DFT results

Mo(110), with half a layer of O in threefold hollows (2×1), C atom (in C5HF6O2; bonded to O and 2 C; one of 2 alike) of reacted hexafluoroacetylacetone (enol) (split into C5HF6O2 (on Mo) and H (on O)), coverage 0.89 per nm² by PBEsol ΔSCF on r²SCAN+rVV10 geometries (remark: not checked against measurements; other products may be lower) → core-level C 1s binding-energy shift (relative to C bonded to O and 2 C in gaseous Hhfac, 1.31, 1.36 and 1.52 Å from its heavy neighbours, after adding the adsorbate-free surface's work function) -4.22 eV
OH-terminated α-cristobalite SiO2(101) bearing 4.9 single Si–OH groups per square nanometer, C atom (in C11H13Hf; bonded to 3 H and Hf) of the adsorbed product of the step O-H* + HfCp2Me2 → O-Hf(C5H5)2Me* + CH4, coverage = 0.61/nm2 by HSE06 ΔSCF on r²SCAN+rVV10 geometries (remark: not checked against measurements; the product may have lower forms) → core-level C 1s binding-energy shift (relative to C bonded to 3 H and Hf in gaseous HfCp2Me2) 0.44 eV
clean monoclinic HfO2(-111) slab, C atom (in C6H18HfN3; bonded to 3 H and N; one of 6 alike) of the adsorbed product of the step Hf(NMe2)4 → Hf(NMe2)3* + NMe2*, coverage = 0.76/nm2 by r²SCAN ΔSCF on r²SCAN+rVV10 geometries (remark: not checked against measurements; the product may have lower forms) → ΔEB(C 1s) vs. C bonded to 3 H and 1 N in Hf(NMe2)4(g) 0.00 eV, initial-state contribution to ΔCEBE(C 1s) w.r.t. C bonded to 3 H and N in an isolated Hf(NMe2)4 molecule 0.88 eV, core-hole screening contribution to the C 1s core-level shift with respect to C bound to 3 H and N in gas-phase TDMAH -0.88 eV
Ru(0001), with a quarter layer of O in hcp hollows (2×2), C atom (bonded to 3 H and N; C-N 1.45 Å; one of 2 alike) of intact adsorbed SiMe2(NMe2)2, coverage 0.99 per nm² by r²SCAN ΔSCF on r²SCAN+rVV10 geometries (remark: not checked against measurements; the hole is probably overscreened in this small cell) → C 1s core-level shift relative to C bonded to 3 H and N in gas-phase SiMe2(NMe2)2 after adding the work function of the adsorbate-free surface -0.16 eV, final-state (screening) part of the C 1s shift (relative to C bonded to 3 H and N in gaseous SiMe2(NMe2)2, after adding the adsorbate-free surface's work function) -1.72 eV
clean (110) surface of RuAl, C atom (bonded to 3 H and N) of intact adsorbed HNEtMe, coverage = 1.00/nm2 by r²SCAN ΔSCF on r²SCAN+rVV10 geometries (remark: not checked against measurements) → core-level C 1s binding-energy shift (relative to C bonded to 3 H and N in gaseous HNEtMe, after adding the adsorbate-free surface's work function) -0.78 eV, initial-state part of the C 1s shift (relative to C bonded to 3 H and N in gaseous HNEtMe, after adding the adsorbate-free surface's work function) 1.61 eV, final-state (screening) part of the C 1s shift (relative to C bonded to 3 H and N in gaseous HNEtMe, after adding the adsorbate-free surface's work function) -2.39 eV
bare amorphous InGaZnO4, C atom (in CHO2; bonded to H and 2 O) of reacted HCOOH (split into CHO2 (on In and Zn) and H (on O)), coverage 0.86 per nm² by r²SCAN ΔSCF on r²SCAN+rVV10 geometries (remark: not checked against measurements; one small patch, and a learned potential made the glass; other products may be lower; less sure, as electrons probably drifted into a level that the hole pulls down) → C 1s XPS peak shift on the binding-energy scale (zero at C bonded to H and 2 O in gas-phase HCOOH) -1.04 eV, final-state (screening) part of the C 1s shift (relative to C bonded to H and 2 O in gaseous HCOOH) -2.17 eV
amorphous Si3N4 with 4.3 NH2 and 4.3 NH per nm², C atom (bonded to 3 H and Ga; one of 3 alike) of intact adsorbed GaMe3, coverage 0.86 per nm² by PBEsol ΔSCF on r²SCAN+rVV10 geometries (remark: not checked against measurements; one small patch, and a learned potential made the glass; the surface is metastable, as it has a lower form) → shift in carbon 1s binding energy from that of carbon bonded to 3 H and Ga in trimethylgallium vapour -2.32 eV
Ir(111) slab with a p(2×2) array of O adatoms in threefold fcc positions (¼ monolayer), C atom (bonded to H, 2 C and Ru; one of 7 alike) of intact adsorbed Ru(EtCp)2, coverage = 0.98/nm2 by PBEsol ΔSCF on r²SCAN+rVV10 geometries (remark: not checked against measurements; partly dissociated, with a bond stretched by over 18%; the hole is probably overscreened in this small cell) → shift in carbon 1s binding energy from that of carbon bonded to H, 2 C and Ru in gaseous bis(ethylcyclopentadienyl)ruthenium, 1.43, 1.43 and 2.18 Å from its non-hydrogen neighbors, once the adsorbate-free surface's work function is added 0.82 eV
clean (10-10) surface of AlN, C atom (in CH3; bonded to 3 H, and to Al of the surface; one of 2 alike) of reacted GaMe3 (split into CH3Ga (on Al and N) and 2 × CH3 (on Al)), coverage = 1.08/nm2 by PBEsol ΔSCF on r²SCAN+rVV10 geometries (remark: not checked against measurements; other products may be lower) → shift in carbon 1s binding energy from that of carbon bonded to 3 H and Ga in trimethylgallium vapour -1.75 eV
amorphous Al2O3 bearing 7.2 OH groups per square nanometer, C atom (bonded to H and 2 C; C-C 1.38 to 1.43 Å; one of 4 alike) of intact adsorbed MgCp2, coverage = 0.90/nm2 by PBEsol ΔSCF on r²SCAN+rVV10 geometries (remark: not checked against measurements; one small patch, and a learned potential made the glass; the surface is metastable, as it has a lower form; partly dissociated, with a bond stretched by over 18%; a bond of the surface opens) → carbon 1s core-electron binding energy shift (ΔCEBE) relative to the C site bonded to H, 2 C and Mg in a free magnesocene molecule -1.66 eV
bare W(110), C atom (in C6H15NSi; bonded to H, N and 2 C; one of 2 alike) of reacted SiH3(NiPr2) (split into C6H16NSi (on W) and H (on W)), coverage 0.88 per nm² by r²SCAN ΔSCF on r²SCAN+rVV10 geometries (remark: not checked against measurements; other products may be lower) → core-level C 1s binding-energy shift (relative to C bonded to H, N and 2 C in gaseous SiH3(NiPr2), after adding the adsorbate-free surface's work function) -0.75 eV, initial-state part of the C 1s shift (relative to C bonded to H, N and 2 C in gaseous SiH3(NiPr2), after adding the adsorbate-free surface's work function) 1.45 eV, final-state (screening) part of the C 1s shift (relative to C bonded to H, N and 2 C in gaseous SiH3(NiPr2), after adding the adsorbate-free surface's work function) -2.20 eV
adsorbate-free Cu (111) facet, C atom (bonded to 3 H and C; 2.9 Å above the adsorbate-free surface's top heavy atom) of intact adsorbed AlEt3, coverage = 1.14/nm2 by PBEsol ΔSCF on r²SCAN+rVV10 geometries (remark: not checked against measurements) → core-level C 1s binding-energy shift (relative to C bonded to 3 H and C in gaseous AlEt3, after adding the adsorbate-free surface's work function) -1.22 eV
bare Pnma-NiSi(010) (shortest cell edge along b), C atom (in C4F5; bonded to 2 F and C, and to Si of the surface) of reacted hexafluorobutadiene (split into C4F5 (on Ni and Si) and F (on Si)), coverage = 0.89/nm2 by RPBE ΔSCF on r²SCAN+rVV10 geometries (remark: not checked against measurements; the thin slab distorts; the surface is metastable, as it has a lower form; other products may be lower) → EB(C 1s) + Φ(adsorbate-free surface) − EB(C 1s, C bonded to 2 F and C in C4F6 gas) -3.61 eV